Computed values

As measured, unstrained CuAlS2 (chalcopyrite, I-42d) has a band gap of 3.49 eV (direct).
Q: What does PBE give for chalcopyrite CuAlS<sub>2</sub> (+2% uniaxial strain along [001], other dimensions held)?
A: The calculated band gap is 1.51 eV.

Task: estimate the PET-MAD-S 1.6 (machine-learned potential) result for TaAs (P-6m2, hexagonal) (-1.5% biaxial strain in the (0001) plane).
Answer: E(ε) − E(0) 5.814 meV/atom and average in-plane normal stress (+ tensile, − compressive) -3.678 GPa

Q: What does MACE-MPA-0 (machine-learned potential) give for Au<sub>2</sub>SnBi (P-6m2, hexagonal)?
A: The softest optical mode frequency at q = 0 (negative if unstable) is 50.14 1/cm.

Task: estimate the SevenNet-l3i5 (machine-learned potential) result for TaNbCN (P3m1, trigonal).
Answer: volume 11.4 A^3/atom

Q: What does MACE-MPA-0 (machine-learned potential) give for Zn2ZrTiO6 (R-3) (R-3 order with 0% unlike pairs)?
A: The total-energy difference E − E(ordered R3) is 12.18 meV/atom.

Task: estimate the PBE+rVV10L result for WZrS<sub>4</sub> (P-6m2, hexagonal).
Answer: volume 20.3 A^3/atom

Task: estimate the SevenNet-0 (machine-learned potential) result for Sc3C2Br (P-3m1).
Answer: Hill-averaged shear modulus G<sub>H</sub> 47.02 GPa, E<sub>VRH</sub> 121.7 GPa, C<sub>11</sub> 212.6 GPa, C<sub>12</sub> 74.27 GPa, C<sub>13</sub> 40.81 GPa and C<sub>33</sub> 164.8 GPa

Task: estimate the PET-OMAD-S (machine-learned potential) result for SnNbGe<sub>2</sub> (P3m1, trigonal).
Answer: softest optical mode frequency at q = 0 (negative if unstable) 12.22 1/cm

Task: estimate the PBE result for SrCaTiO4 (I4mm) (-1% biaxial strain in the (001) plane).
Answer: volume 13.1 A^3/atom

Q: What does r2SCAN give for Ge2SSe (R-3m) (at 2 GPa)?
A: The volume is 20.3 A^3/atom.

Q: What does GFN1-xTB (tight binding) give for Mo<sub>4</sub>S<sub>3</sub>Se<sub>4</sub>Te (Pm, monoclinic) (-1% uniaxial strain along [010]) (remark: doubtful: it relaxed to a cell whose proportions differ from the given one's by over 8%)?
A: The calculated minimum direct band gap is 1.171 eV.

Task: estimate the optB88-vdW result for LiPN<sub>2</sub> (I-42d, tetragonal) (-1.5% biaxial strain in the (001) plane).
Answer: hole effective mass m<sub>h</sub>* harmonically averaged over directions 1.396 m0, E(ε) − E(0) 2.243 meV/atom and average in-plane normal stress (+ tensile, − compressive) -2.450 GPa

Task: estimate the AM05 result for Sn<sub>5</sub>STe<sub>4</sub> (I4/mmm, tetragonal).
Answer: volume 30.3 A^3/atom

Task: estimate the LDA result for petedunnite (CaZnSi<sub>2</sub>O<sub>6</sub>) (C2/c, monoclinic).
Answer: formation energy per atom -3.00 eV/atom

Q: What does LDA give for MoSiC<sub>2</sub> (P3m1, trigonal) (+3% uniaxial strain along [0001])?
A: The DOS near E<sub>F</sub> (about ±0.2 eV) is 0.291 states/eV per atom, the mean carrier speed at the Fermi energy is 3.869 10⁵ m/s, the E(ε) − E(0) is 11.97 meV/atom and the uniaxial stress (tension positive) is 11.80 GPa.

Q: What does PET-OMAD-S (machine-learned potential) give for NbMoAl<sub>10</sub> (R-3, rhombohedral)?
A: The volume is 15.5 A^3/atom.